{"formula": "LiCdBi", "sg": "Pnma", "case": "no spin", "xc": "r2SCAN+rVV10", "density [g/cm³]": 7.22, "cohesion energy [eV per atom]": 2.10, "electronic DOS g(EF) [per eV per atom]": 0.037}